Task: estimate the r2SCAN meta-GGA result for Y2ScZn6Al6 in Fmmm, no. 69.
Answer: bulk modulus 90 GPa